{"formula": "ordered SnSe0.25Te0.75", "sg": "P2/c", "case": "nitrogen at the selenium position, substituted fraction x = 1/4", "xc": "LAK", "calculated gap between filled and empty levels [eV]": 0.000}
{"formula": "Y3Zn4Al7", "sg": "C2/m", "case": "mercury at the zinc position (9-fold site), substituted fraction x = 1/12", "xc": "optB88-vdW", "remark": "doubtful: it includes the strain energy of another functional's geometry", "substitution energy [eV]": 0.35}
{"formula": "YAg2In", "case": "(110)-oriented slab, t ≈ 10 Å, outermost Ag atoms replaced with Au", "xc": "r2SCAN meta-GGA", "density of states within about 0.2 eV of the Fermi level [states/eV per atom]": 0.450}
{"formula": "MnPt2Se6", "case": "phosphorus at the selenium position (next to 1 Mn and 2 Pt) in a sheet, substituted fraction x = 1/18", "xc": "DFT (PBEsol)", "remark": "doubtful: the moment doesn't fit the electron count, so bands are partly filled on this k-mesh", "calculated gap between filled and empty levels [eV]": 0.000, "calculated widest gap near the Fermi level [eV]": 0.359}
{"formula": "ordered In0.5Al0.5O", "sg": "R-3m", "case": "neutral vacancy on the indium sublattice, 28-atom host supercell", "xc": "r2SCAN meta-GGA", "remark": "doubtful: the moment doesn't fit the electron count, so bands are partly filled on this k-mesh", "net spin moment of the cell [μB]": 0.525, "largest spin moment on one atom [μB]": 0.028}
{"formula": "La2Au3ZnGa4", "sg": "P-4m2", "case": "indium at the gallium position (site 1 of 3), substituted fraction x = 1/16", "xc": "SOGGA", "density of states within about 0.4 eV of the Fermi level [states/eV per atom]": 0.472}
{"formula": "Cu8Sb", "case": "(110)-oriented slab, t ≈ 11 Å, outermost Cu atoms replaced with Ag", "xc": "DFT (PBEsol)", "density of states within about 0.2 eV of the Fermi level [states/eV per atom]": 0.338}
{"formula": "SrCa2Al", "sg": "P4mm", "xc": "DFT (PBEsol)", "lowest optical phonon at the zone centre (negative if imaginary) [cm⁻¹]": 87.70}
{"formula": "NaBi2NbO6", "sg": "P2_1/c", "xc": "DFT (PBEsol)", "volume [Å³ per atom]": 13.6}
{"formula": "M'-gadolinium orthotantalate", "xc": "r2SCAN meta-GGA", "largest spin moment on one atom [μB]": 6.929}
{"formula": "CsHgBrI2", "sg": "P21/m", "case": "(010) surface, 16.8 Å film", "xc": "DFT-LDA", "electron affinity [eV]": 4.13}
{"formula": "Mn2Pd3 (001)", "sg": "I4/mmm", "case": "film 15.5 angstroms in thickness", "xc": "r2SCAN meta-GGA", "remark": "not the ground state", "net magnetic moment [μB per atom]": 1.89}
{"formula": "Zr3Pd2Al (101)", "sg": "P4/mmm", "case": "film 11.7 angstroms in thickness", "xc": "HSE06 hybrid DFT", "density of states within about 0.2 eV of the Fermi level [states/eV per atom]": 0.592}
{"formula": "YScN2 (10-10)", "sg": "R-3m", "case": "film 6.7 angstroms in thickness", "xc": "TASK", "ionization potential [eV]": 1.94}
{"formula": "zirconium monotelluride", "case": "selenium at the tellurium position in a sheet, substituted fraction x = 1/18", "xc": "HSE06 hybrid DFT", "remark": "doubtful", "calculated widest gap near the Fermi level [eV]": 0.281, "calculated gap between filled and empty levels [eV]": 0.281}
{"formula": "Mg4Zn3", "sg": "P6/mmm", "case": "silver at the magnesium position (14-fold site), substituted fraction x = 1/24", "xc": "r2SCAN meta-GGA", "lattice constant a [Å]": 5.145, "lattice constant c [Å]": 5.513, "mean distance from the doped site to its 14 nearest neighbours [Å]": 3.025, "change in volume per atom [%]": -1.098}
{"formula": "Cu2SiS3 (100)", "sg": "Cmc2_1", "case": "film 5.4 angstroms in thickness", "xc": "PET-MAD-S 1.6+D3(BJ) (machine-learned potential)", "surface energy [J/m²]": 0.49}
{"formula": "SrPb2Te2Se", "sg": "Immm", "xc": "DFT-LDA", "mean electron effective mass [electron masses]": 0.17}
{"formula": "Ra2MgMoO6", "sg": "Fm-3m", "case": "neutral interstitial molybdenum, 30-atom supercell, referenced to the pure elements", "xc": "HSE06 hybrid DFT", "remark": "doubtful: it includes the strain energy of another functional's geometry", "formation energy [eV]": 7.38}
{"formula": "Y2SnN", "sg": "P6_3/mmc", "xc": "DFT (PBEsol)", "volume [Å³ per atom]": 20.2}
{"formula": "Sc7As2Te2", "sg": "Imm2", "xc": "TM", "remark": "doubtful: the average over energy may be far from the value at the Fermi level itself, and can even change the other way", "density of states within about 0.4 eV of the Fermi level [states/eV per atom]": 0.975}
{"formula": "LiMgPtSb", "sg": "F-43m", "case": "(110) surface, 4.6 Å film", "xc": "HSE06 hybrid DFT", "calculated band gap [eV]": 0.00}
{"formula": "VCo3Ga2 (110)", "sg": "P4/mmm", "case": "film 5.7 angstroms in thickness", "xc": "r2SCAN meta-GGA", "remark": "doubtful", "surface energy [J/m²]": 1.66}
{"formula": "Y3Fe4Ga4", "sg": "I-43m", "case": "(001) surface, 10.9 Å film", "xc": "HSE06 hybrid DFT", "net magnetic moment [μB per atom]": 0.94}
{"formula": "AuCu5Sn4Bi2", "sg": "P3m1", "case": "Ag substituting for Bi (next to 6 Cu), 1 in 6", "xc": "r²SCAN+SOC", "remark": "doubtful: it includes the strain energy of another functional's geometry", "substitution energy [eV]": 0.26}
{"formula": "In3NAsSb", "sg": "Cm", "xc": "SCAN+rVV10", "density of states within about 0.4 eV of the Fermi level [states/eV per atom]": 0.174}
{"formula": "Fe2CoPt5Ni2", "sg": "P2/m", "case": "neutral vacancy on the platinum sublattice (next to 6 Fe, 2 Ni and 4 Pt), 40-atom supercell, referenced to the pure elements", "xc": "r2SCAN meta-GGA", "formation energy [eV]": 1.97}
{"formula": "Rh3Cu", "sg": "I4/mmm", "case": "Ni substituting for Cu, 1 in 8", "xc": "r2SCAN meta-GGA", "density of states within about 0.4 eV of the Fermi level [states/eV per atom]": 1.198}
{"formula": "trigonal barium silicide", "sg": "P-3m1", "case": "neutral silicon on the barium site, Si-rich case, periodic cell with 27 atoms", "xc": "r2SCAN meta-GGA", "formation energy [eV]": 2.10}
{"formula": "ScAgTe2O8", "sg": "Cmmm", "case": "(010) surface, 3.6 Å film", "xc": "mBEEF", "calculated smallest direct gap [eV]": 0.251}
{"formula": "Ca4NiO6", "sg": "R-3c", "case": "scandium at the calcium position (8-fold site), 6.25% Sc-doped", "xc": "r²SCAN+rVV10", "calculated gap between filled and empty levels [eV]": 0.000}
{"formula": "YAgSSe", "sg": "P2_1", "xc": "DFT-LDA", "volume [Å³ per atom]": 21.6}